crystal  symmetry  case  functional  remark  net spin on the atom (in its Voronoi cell) [electrons]
m-HfO2  -  lithium-lanthanum pair (Li_{i}–La_{Hf}), charge +1, spin 1/2, about C1 symmetry, nucleus: Hf with 7 O at 2.01 to 2.21 Å, 2.21 Å from the atom with the most spin  PBEsol on HSE06 geometries  -  -0.004
4H-SiC  P63mc  interstitial Si, 4H polytype, charge +1, spin 1/2, about C1 symmetry, nucleus: C with 4 Si at 1.87 to 1.90 Å, 6.64 Å from the atom with the most spin  DD-PBE0 on HSE06 geometries  this charge is never the stable one; probably depends on the cell's size; sensitive to the k-mesh  0.013